B₃P₂Sb [Imm2, #44] by DFT (r2SCAN) (remark: without LO-TO splitting) -> highest-frequency Γ mode without LO–TO splitting 790 cm-1
TlRb₂I₃ [Immm, #71], +0.75% isotropic strain within the (001) plane by DFT (r2SCAN) (remark: without LO-TO splitting) -> highest-frequency Γ mode without LO–TO splitting 83 cm-1
CdZn₂BeTe₄ [P4̄2m, #111], at the lattice parameters of BeMgZn₂Te₄ by PET-OMat-S (machine-learned potential) (remark: without LO-TO splitting) -> highest-frequency Γ mode without LO–TO splitting 407 cm-1
Ag₂PdY₃ [P3̄m1, #164], at the lattice parameters of Y₃PdZn₂ by DFT (r2SCAN) (remark: without LO-TO splitting) -> highest-frequency Γ mode without LO–TO splitting 162 cm-1